[SevenNet-0 (machine-learned potential)] NaLi3I4 in Pm-3m: shear modulus (Hill average) = 8.29 GPa, Young's modulus (Hill average) = 21.31 GPa, highest zone-centre vibration of the computed cell = 145.3 cm⁻¹, energy of mixing from NaI and LiI in the Fm-3m structure = 16.60 meV/atom, Poisson's ratio (Hill average) = 0.286, longitudinal speed of sound in a polycrystal = 2.658 km/s
[PBE] ordered GaP0.2As0.4Sb0.4 in Imm2: shear modulus (Hill average) = 36.03 GPa, Young's modulus (Hill average) = 88.77 GPa, Poisson's ratio (Hill average) = 0.232, Vickers hardness (empirical estimate) = 5.440 GPa, longitudinal speed of sound in a polycrystal = 4.526 km/s, transverse speed of sound in a polycrystal = 2.674 km/s
[MACE-MPA-0 (machine-learned potential)] YSc2In2N5 in C2/m: shear modulus (Hill average) = 100.9 GPa, Young's modulus (Hill average) = 250.4 GPa, Poisson's ratio (Hill average) = 0.240, longitudinal speed of sound in a polycrystal = 6.873 km/s, transverse speed of sound in a polycrystal = 4.019 km/s, elastic Debye temperature = 568.5 K
[MACE-MPA-0 (machine-learned potential)] CoNiAl2 in Cmcm: shear modulus (Hill average) = 85.02 GPa, Young's modulus (Hill average) = 219.9 GPa
[PET-MAD-S 1.6+D3(BJ) (machine-learned potential)] ordered Hf0.5Ti0.5Br2.5Cl1.5 in P1: shear modulus (Hill average) = 7.27 GPa, Young's modulus (Hill average) = 18.36 GPa, highest zone-centre vibration of the computed cell = 430.0 cm⁻¹, energy of mixing from HfTiCl8 and HfTiBr8 in the P2 structure = -1.396 meV/atom
[PET-OMat-S (machine-learned potential)] Pd5Pt3Se8 in P1: shear modulus (Hill average) = 26.27 GPa, Young's modulus (Hill average) = 72.67 GPa, highest zone-centre vibration of the computed cell = 255.7 cm⁻¹, energy of mixing from PdSe and PtSe in the P42/m structure = -1.689 meV/atom
[PET-OMat-S (machine-learned potential)] CsVF4 in P-62m: shear modulus (Hill average) = 15.13 GPa, Young's modulus (Hill average) = 38.34 GPa, elastic constant C11 = 39.74 GPa, elastic constant C12 = 14.34 GPa, elastic constant C13 = 10.64 GPa, elastic constant C33 = 118.7 GPa
[PET-OMAD-S (machine-learned potential)] In2AlGaS6 in R3: shear modulus (Hill average) = 30.99 GPa, Young's modulus (Hill average) = 83.04 GPa, highest zone-centre vibration of the computed cell = 359.9 cm⁻¹, energy of mixing from InGaS3 and InAlS3 in the R32 structure = -0.343 meV/atom, Poisson's ratio (Hill average) = 0.340, longitudinal speed of sound in a polycrystal = 5.405 km/s